DFT results

With r²SCAN, we obtain for rhombohedral K₅AuP₂ (space group #166) an average electron effective mass of 0.29 m_0.
Calculations on rhombohedral Na₂CdMnCl₆ (space group #146) with LDA yield a largest on-site spin moment of 4.226 μB, a spin-orbit-induced magnetic anisotropy energy (positive for an easy axis) of -0.003 meV/atom, a magnetocrystalline anisotropy energy density (positive for an easy axis) of -0.019 MJ/m³ and an orbital magnetic moment μL of the most magnetic species of 0.006 μB.
Calculations on Ag2SbInTe4 (space group C2) with r²SCAN0 yield a calculated minimum direct band gap of 2.147 eV.
Calculations on monoclinic C₂H₈ZnN₂O₄Te₂ (space group #14) (P = 8 GPa) with HSE06 yield a calculated minimum direct band gap of 2.941 eV.